optB88-vdW//rev-vdW-DF2 gives the elementary step CHCHC* → CCHC* + H* on N-covered Rh(111) with 4.0 preadsorbed N atoms per nm² (1.01 nm² surface supercell) (remark: the same calculation in rev-vdW-DF2 missed its lab check on clean surfaces' barriers; the layer rearranges into a higher form than its reference, and a lower one may exist) an E_TS − E_IS, with the adsorbed reactant as initial state of 0.97 eV, a reverse activation energy relative to the separately adsorbed products of 0.38 eV and a coverage-induced shift of the transition-state energy from its clean-surface value, both relative to the gas phase of 0.50 eV. HSE06 gives an O vacancy holding one H (charge 0; as H on metal; the missing O was bonded to 2 In, 1 Ga and 1 Zn; nearest metals Zn at 1.9 Å, In at 1.9 Å, Zn at 2.7 Å, In at 2.7 Å and In at 3.5 Å) in amorphous In-Ga-Zn oxide (In:Ga:Zn = 4:1:1) (remark: not checked against measurements; a learned potential made the glass; it may ionize in a larger cell) an E_q − ½(E_(q−1) + E_(q+1)) (> 0: charge state q never stable) of 0.94 eV. transition-state theory on r2SCAN-D4//PBE0-D3(BJ) predicts that the gas-phase reaction Co(iPr-amd)2 + NH3 → Co(NH2)(iPr-amd) + HiPr-amd (iPr-amd: N,N'-diisopropylacetamidinato) (remark: not checked against measurements; the saddle lies below the separated products; the reactants first form a complex; the barrier from the reactants' complex may be much higher) has a log10 of the pseudo-first-order rate constant in s⁻¹ at 100 Pa of co-reactant and 200 °C of -0.2, a log10 of the pseudo-first-order rate constant in s⁻¹ at 100 Pa of co-reactant and 300 °C of 1.6 and a log10 of the pseudo-first-order rate constant in s⁻¹ at 100 Pa of co-reactant and 400 °C of 2.9. ωB97X-D3(BJ) predicts that gaseous Al(CH3CH(CH3)O)(C2H5)(CH3) has an electric dipole magnitude of 0.93 D. ωB97M(2)//PBE0-D3(BJ) gives the gas-phase reaction GeH2(NMe2)2 → GeH(NMe2)2 + H an enthalpy of bond dissociation at 298 K of 340.8 kJ mol⁻¹. r²SCAN predicts that t-Hf0.5Zr0.5O2:Pb (P42/nmc) with 6.25% Pb on the cation sublattice and 3.12% charge-compensating V_O on the O sublattice (relaxed lattice parameters and positions (zero stress), one Hf15Zr15Pb2O62 SQS, no configurational averaging) (remark: not checked against measurements; the tetragonal cell is distorted, and is tetragonal only on average) has a direction-averaged optical permittivity of 4.95. B2GP-PLYP-D3(BJ)//ωB97X-D3(BJ) predicts that gaseous Rh(CO)3(NO) (name: tricarbonyl(nitrosyl)rhodium) (remark: not checked against measurements; the double hybrid and the other functionals disagree; spin-contaminated; an electronic state is unsure) has a vertical IE of 10.26 eV. r2SCAN+rVV10 predicts that the reaction HfCl4 → HfCl3* + Cl* at a full inhibitor layer of iodoethane (bound by EtI → C2H4* + I* + ½ H2; 2.7 per nm²) on clean W(110) (1.48 nm² surface unit cell) (remark: not checked against measurements; the inhibitors move aside, over an unknown barrier) has a reaction energy with the products still adsorbed, referenced to the separated reactants of -0.13 eV. r²SCAN gives an O atom (bonded to 3 In and 2 Ga; 3.25 Å from the defect) at an O vacancy holding one H (charge +1; as H on metal; the missing O was bonded to 2 In, 1 Ga and 1 Zn; nearest metals Ga at 2.0 Å, In at 2.3 Å, Zn at 2.3 Å, In at 2.4 Å and Zn at 3.3 Å) in amorphous InGaZnO4 (remark: such values missed their lab check; a learned potential made the glass; the sign means little, as η is near 1) a C_Q(¹⁷O) of -2.80 MHz and a quadrupolar asymmetry of 0.90. HSE06 predicts that a-In-Ga-Zn-O (In:Ga:Zn = 2:1:2) containing an H_i defect (number of atoms: 161, sample index: 3) (remark: a learned potential made the glass; not checked against measurements; the RPA puts such levels lower in energy) has a charge transition level ε(+1/-1) below the CBM using the lowest-energy site of each charge state (-1 state restricted to the hydride) of -1.08 eV and an E_c − E(+1/-1), lowest-energy site for each charge state of -0.77 eV. HSE06 on r2SCAN+rVV10 geometries predicts that wurtzite GaN with Zn on 16.7% of the cation sites and Ti on 16.7% of the cation sites (stress-free, one quasi-random Ga32Zn8Ti8N48 cell, uniform polarization reversal through the layered hexagonal structure) (remark: not checked against measurements) has a ferroelectric switching energy barrier of 312.6 meV per formula unit. rev-vdW-DF2 predicts that SiF4 adsorbed on Ir(111), with a quarter layer of O in fcc hollows (2×2) (coverage 0.98 per nm², intact) (remark: not checked against measurements) has an electronic adsorption energy ΔE_ads, exothermic negative of -0.25 eV.